Computed values

[dielectric-dependent PBE0] amorphous AlPO4–GaN interface (remark: a learned potential made the glass): theoretical Eg (insulator) = 9.06 eV
[dielectric-dependent PBE0] amorphous Al0.5Ba0.5O0.76N0.33–GaN interface (remark: a learned potential made the glass): theoretical Eg (insulator) = 3.38 eV
[dielectric-dependent PBE0] amorphous Al0.7Si0.3O0.66N0.66 on 4H-SiC (remark: a learned potential made the glass): theoretical Eg (insulator) = 5.37 eV
[dielectric-dependent PBE0] amorphous Zr0.6Al0.4O1.8–4H-SiC interface (remark: a learned potential made the glass): theoretical Eg (insulator) = 6.08 eV
[dielectric-dependent PBE0] amorphous Al0.9Zr0.1O0.94N0.4–4H-SiC interface (remark: a learned potential made the glass): theoretical Eg (insulator) = 5.30 eV
[dielectric-dependent PBE0] amorphous SixGe1−xO2 (x = 0.6)–GaN interface (remark: a learned potential made the glass): theoretical Eg (insulator) = 8.54 eV
[dielectric-dependent PBE0] amorphous Si2Y2O7–GaN interface (remark: a learned potential made the glass): theoretical Eg (insulator) = 7.29 eV
[dielectric-dependent PBE0] amorphous ZrO2–4H-SiC interface (remark: a learned potential made the glass): theoretical Eg (insulator) = 5.45 eV
[dielectric-dependent PBE0] amorphous Al0.5P0.5O1.22N0.52–4H-SiC interface (remark: a learned potential made the glass): theoretical Eg (insulator) = 7.11 eV
[dielectric-dependent PBE0] amorphous Ba2La2O5–4H-SiC interface (remark: a learned potential made the glass): theoretical Eg (insulator) = 4.25 eV